{"formula": "first transition state in the aqueous cleavage of the Si-Si bond of SiH(OH)-Si on an edge of a ten-atom cage cut from silicon and capped with H, as on a (100) face (a cluster model of silicon) by water (helped by H3PO4)", "case": "3 further explicit waters, etchant at 1 mol/L, associative path; at this point: Si-O forms and 2 H transfers", "xc": "ωB97M-V/SMD//B3LYP-D4", "Wiberg bond order (WBO) of the silicon–silicon bond to the leaving group": 0.77, "q_IAO(central Si) [e]": 0.89, "IAO charge on the leaving Si [e]": -0.13, "Wiberg bond order of the Si–O bond being formed": 0.38}
{"formula": "second transition state in the aqueous oxidation of the Si-Si bond of Si(OH)3-Si(GeH3)3 (a cluster model of SiGe) by peracetic acid", "case": "3 further explicit waters, etchant at 1 mol/L, multistep oxidation; at this point: H transfer", "xc": "ωB97M-V/SMD//B3LYP-D4", "Wiberg bond order (WBO) of the silicon–silicon bond to the leaving group": 0.80, "q_IAO(central Si) [e]": 1.56, "IAO charge on the leaving Si [e]": -0.13}